Simulation summary

formula & symmetry & method & result \\
\hline
SrSnF4 & P4/nmm & r²SCAN+rVV10 & electron effective mass in the ab plane 0.45 m_0; electron effective mass along [001] 47 m_0 \\
Tl2UO2S2 & #12 & r²SCAN+rVV10 & me*[010] 2.8 m_0; electron effective mass along [001] 11 m_0 \\
RbPt2S3 & P-3m1 & r²SCAN+rVV10 & electron effective mass in the ab plane 0.51 m_0; electron effective mass along [001] 25 m_0 \\
BaSr2Sc2O6 & #139 & DFT (r2SCAN) & electron effective mass in the ab plane 0.72 m_0 \\
As2Te3O11 & #2 & r²SCAN+rVV10 & conduction-band effective mass at 17° from the a axis 0.55 m_0; effective mass of electrons at an angle of 23° to [1−10] 1.4 m_0; electron effective mass at 19° from the normal to the ab plane 3.3 m_0 \\
Ba2Ca2Bi2S & #139 & r²SCAN+rVV10 & electron effective mass in the ab plane 0.18 m_0; electron effective mass along [001] 1.3 m_0 \\
Li2Sn(OH)6·2H2O & #14 & DFT (r2SCAN) & me*[010] 0.51 m_0; conduction-band effective mass normal to that direction 0.53 m_0 \\
C18H14OS2 & #2 & r²SCAN+rVV10 & effective mass of electrons at an angle of 2° to [110] 2.0 m_0; effective mass of electrons at an angle of 3° to [1−10] 2.6 m_0; electron effective mass at 2° from the normal to the ab plane 49 m_0 \\
Cu2NpBr6 & #14 & r²SCAN+rVV10 & me*[010] 16 m_0 \\
K2BeGeSe4 & #82 & r²SCAN+rVV10 & electron effective mass in the ab plane 3.8 m_0; electron effective mass along [001] 1.3 m_0 \\
LaIn3S6 & #11 & DFT (r2SCAN) & effective mass of electrons at an angle of 4° to [10−1] 0.21 m_0; me*[010] 0.22 m_0; effective mass of electrons at an angle of 2° to [101] 0.39 m_0 \\
TlTaS4 & #15 & r²SCAN+rVV10 & electron effective mass along [001] 0.74 m_0; me*[010] 1.8 m_0; a-axis electron effective mass 3.7 m_0 \\
ordered Rb1.5Li0.5Se & #72 & r²SCAN+rVV10 & a-axis electron effective mass 0.28 m_0; me*[010] 0.34 m_0; electron effective mass along [001] 0.38 m_0 \\
LiMoO2 & #12 & r²SCAN+U & me*[010] 2.7 m_0; conduction-band effective mass at 4° from the a axis 4.2 m_0; electron effective mass at 4° from the normal to the ab plane 21 m_0 \\
C8H18I4Si2 & #2 & r²SCAN+rVV10 & effective mass of electrons at an angle of 2° to [101] 0.28 m_0; effective mass of electrons at an angle of 12° to [10−1] 1.8 m_0; electron effective mass m* along a direction tilted 7° from the reciprocal axis b* 15 m_0 \\
Cs2ZrBr4F2 & C2/m & r²SCAN+rVV10 & me*[010] 1.1 m_0; effective mass of electrons at an angle of 17° to [10−1] 25 m_0 \\
PbAuO2 & #2 & DFT (r2SCAN) & effective mass of electrons at an angle of 18° to [1−11] 0.27 m_0; effective mass of electrons at an angle of 9° to [110] 0.39 m_0; effective mass of electrons at an angle of 16° to [1−1−1] 2.4 m_0 \\
LiAlBr4 & I-4 & r²SCAN+rVV10 & electron effective mass in the ab plane 0.41 m_0; electron effective mass along [001] 0.43 m_0 \\
C14H17NO2 & #4 & r²SCAN+rVV10 & me*[010] 7.9 m_0; a-axis electron effective mass 12 m_0; out-of-plane (⊥ ab) electron effective mass m* 50 m_0 \\
Li4HoEr3S8 & #166 & DFT (r2SCAN) & electron effective mass in the ab plane 0.45 m_0; electron effective mass along [001] 0.58 m_0 \\
FrSr2Nb3O10 & #123 & DFT (r2SCAN) & electron effective mass in the ab plane 0.30 m_0 \\
LaBi2O4Cl & #123 & DFT (r2SCAN) & electron effective mass in the ab plane 0.25 m_0; electron effective mass along [001] 0.59 m_0 \\
BaMnPoO6 & #149 & DFT (r2SCAN) & electron effective mass in the ab plane 0.92 m_0; electron effective mass along [001] 2.5 m_0 \\
BaMg5As4 & #164 & DFT (r2SCAN) & electron effective mass in the ab plane 0.34 m_0; electron effective mass along [001] 2.6 m_0 \\
BaAuScTe3 & P21/m & r²SCAN+rVV10 & effective electron mass at 8° to the a* axis 0.33 m_0; me*[010] 0.36 m_0; electron mass 8° off the c-axis 1.6 m_0 \\
MgMo2O4 & #8 & r²SCAN+U & me*[010] 1.6 m_0; a-axis electron effective mass 2.3 m_0 \\
GdAg2FeO4 & #164 & r²SCAN+U & electron effective mass in the ab plane 6.3 m_0 \\
Rb2Cr2UTe6 & C2/m & r²SCAN+rVV10 & a-axis electron effective mass 0.70 m_0; me*[010] 0.95 m_0; out-of-plane (⊥ ab) electron effective mass m* 14 m_0 \\
Cs3ZnH5 & I4/mcm & DFT (r2SCAN) & electron effective mass in the ab plane 1.1 m_0; electron effective mass along [001] 0.60 m_0 \\
Rb2WBr6 & #12 & r²SCAN+U+rVV10 & me*[010] 2.6 m_0; electron mass 3° off the c-axis 4.0 m_0; effective electron mass at 3° to the a* axis 25 m_0 \\
K2Bi(CO3)(PO4) & #11 & DFT (r2SCAN) & me*[010] 0.87 m_0; me* (⊥ bc) 1.4 m_0; electron effective mass along [001] 28 m_0 \\
TlAg2MoBr8 & #2 & r²SCAN+U+rVV10 & effective mass of electrons at an angle of 16° to [1−1−1] 1.2 m_0; effective mass of electrons at an angle of 14° to [1−11] 1.7 m_0; effective mass of electrons at an angle of 7° to [110] 6.9 m_0 \\